Simulation summary

r2SCAN molecular dynamics predicts that the N knock-on in gallium mononitride (space group P6_3mc) (hexagonal wurtzite lattice, struck atom bound to 4 gallium atoms, cell of 192 atoms at 0 K, a single 20.6 eV recoil in the [0.19 0.81 -1 0.17] direction, 14° from heading straight for a bonded atom, initial line of flight missing the gallium atom 1.9 Å ahead by 0.5 Å) has a kinetic energy of the struck atom (at 2.67 fs) of 17.39 eV, a kinetic energy of the struck atom (at 4.02 fs) of 11.86 eV, a kinetic energy of the struck atom (at 5.44 fs) of 4.80 eV, a kinetic energy of the struck atom (at 8.08 fs) of 4.98 eV, a kinetic energy of the struck atom (at 11.95 fs) of 10.67 eV and a kinetic energy of the struck atom (at 17.55 fs) of 7.36 eV.